TiSe, (001)-oriented slab, around 9 angstroms thick, outermost selenium swapped out for sulfur by PBE => mean density of states in a window of roughly ±0.2 eV centred on EF 1.009 states/eV per atom, spin polarization near the Fermi level 23.70 %, maximum site-projected spin moment 0.594 Bohr magnetons